Computed values

At the PET-OMAD-S (machine-learned potential) level, hexagonal InS (#194) (initial structure: NiAs type) (remark: doubtful: it includes the strain energy of another functional's geometry) shows an energy of formation of -0.4 eV per atom. As measured, InS (Pnnm) has a formation enthalpy of -138.1 kJ/mol (298.15 K).